Calculations on a surface Al atom (bonded to 9 Al, and to Co of the adsorbate; 0.1 Å above the adsorbate-free surface's top heavy atom) beside the adsorbed product of the step Co(C5H5)(CO)* → Co(C5H5)* + CO* (earlier: CoCp(CO)2 dissociates at its bond to CO) on clean Al(111) (adsorbate coverage of 0.91 per nm²) with r2SCAN on r2SCAN+rVV10 geometries (remark: the product may have lower forms) yield a Bader charge on Al in the ground state of 0.66 e and a Bader charge on Al in the core-hole state, including the charge of the hole of -0.86 e.
Calculations on a surface Al atom (bonded to 3 O, and to Cl of the adsorbate; 0.5 Å above the adsorbate-free surface's top heavy atom) beside reacted SiMe2Cl2 (split into C2H6ClSi (on O) and Cl (on Al)) on bare α-Al2O3(0001) (coverage 0.73 per nm²) with r2SCAN on r2SCAN+rVV10 geometries (remark: other products may be lower) yield a Bader charge on Al in the ground state of 2.47 e and a Bader charge on Al in the core-hole state, including the charge of the hole of 2.90 e.
Calculations on C on N's site next to S on N's site in wurtzite AlN in P63mc (charge 0) with r²SCAN yield a net Bader charge of one aluminum atom located 4.3 Å from the centre of the defect of 2.40 e, a mean Bader charge per atom for 4 N atoms lying 4.5 Å from the defect center of -2.40 e and a net Bader charge of one nitrogen atom located 6.3 Å from the centre of the defect of -2.41 e.